[RPBE on r2SCAN+rVV10 geometries] ferroelectric orthorhombic (Pca2_1) Hf0.5Zr0.5O2(111) sandwiched between short-circuited Rh(111) electrodes, 6 cation planes thick, ordered alloy, fcc Rh strained to fit the film, abrupt single-domain model, polarization counted from cubic fluorite, with 1/2 O added and 1/2 H added for each outermost cation at its top interface, polarized toward the top interface (remark: not checked against measurements; includes any change in the interface's reconstruction): hydroxylation energy of the stoichiometric interface relative to O2 and H2 at 0 K, uncorrected = -2.08 eV per OH added